Computed values

Task: estimate the r2SCAN result for Co2Mn2TiZr (#44) (remark: doubtful).
Answer: magnetic moment 0.75 Bohr magnetons per atom

Q: What does r2SCAN give for Fe5Sn2Si (Cmmm) (remark: not the ground state; doubtful: it relaxed to a cell whose proportions differ from the given one's by over 8%)?
A: The magnetic moment is 1.21 Bohr magnetons per atom.

Q: What does rev-vdW-DF2 give for NbS5SeV2 (#156)?
A: The magnetic moment is 0.14 Bohr magnetons per atom.

Q: What does r2SCAN+rVV10 give for Co2CuPt2Ru2 (#6)?
A: The magnetic moment is 0.64 Bohr magnetons per atom.

Q: What does r2SCAN give for FeIr4Ni4 (#139) (in the unit cell of FeCo4Ni4)?
A: The magnetic moment is 0.47 Bohr magnetons per atom.

Q: What does vdW-DF-cx give for Fe2MnNi (#123) (-1.6% isotropic strain within the (001) plane) (remark: doubtful)?
A: The magnetic moment is 0.65 Bohr magnetons per atom.

Task: estimate the HSE06 result for CeLi3Sb2 (#164) (+3.6% shear deformation between [11-20] and [1-100]).
Answer: magnetic moment 0.17 Bohr magnetons per atom

Task: estimate the HISS result for Ni2AgCu5 (C2/m) (-1% biaxial strain in the (010) plane).
Answer: magnetic moment 0.22 Bohr magnetons per atom

Q: What does r2SCAN give for LiMnIrO6 (P-31m)?
A: The magnetic moment is 0.22 Bohr magnetons per atom.

Q: What does HSE06+D3(BJ) give for C20H12N4NiS8 (#2) (P = 2 GPa)?
A: The magnetic moment is 0.04 Bohr magnetons per atom.

Task: estimate the r2SCAN result for Co3Fe3Pd2 (#156).
Answer: magnetic moment 1.79 Bohr magnetons per atom

Q: What does PBEsol+U give for BaLuMn2O6 (#123)?
A: The magnetic moment is 0.69 Bohr magnetons per atom.

Q: What does revTPSS give for CrCs2H6Li (#164) (magnetic moments reversed on every other (10-10) plane)?
A: The magnetic moment is 0.00 Bohr magnetons per atom.

Task: estimate the PBEsol result for Ru9ScY2 (#166).
Answer: magnetic moment 0.02 Bohr magnetons per atom

Task: estimate the r2SCAN result for Mn7NiN2 (P4/mmm).
Answer: magnetic moment 2.16 Bohr magnetons per atom

Q: What does HSE06 give for F6NbV (#139)?
A: The magnetic moment is 0.00 Bohr magnetons per atom.

Q: What does PBEsol+SOC give for GaNiO6Si2 (#146)?
A: The magnetic moment is 0.11 Bohr magnetons per atom.

Task: estimate the r2SCAN result for C4CrSiTi2 (#156) (in the unit cell of WTi2SiC4).
Answer: magnetic moment 0.25 Bohr magnetons per atom

Task: estimate the LDA result for FeCoPt2 (P4/mmm).
Answer: magnetic moment 1.35 Bohr magnetons per atom

Task: estimate the PBEsol result for La6IrO12 (R-3) (+2% biaxial strain in the (0001) plane).
Answer: magnetic moment 0.16 Bohr magnetons per atom

Q: What does PBEsol give for CoNi4Pd3 (#123)?
A: The magnetic moment is 0.70 Bohr magnetons per atom.

Task: estimate the r2SCAN+rVV10 result for GaMn2Mo (#225) (remark: doubtful).
Answer: magnetic moment 1.35 Bohr magnetons per atom

Task: estimate the r2SCAN result for MnPd3Zn4 (#123) (+2% biaxial (001) strain at constant perpendicular cell length).
Answer: magnetic moment 0.43 Bohr magnetons per atom

Q: What does MS-B86bl give for CrCuMn2 (#225) (remark: doubtful)?
A: The magnetic moment is 1.10 Bohr magnetons per atom.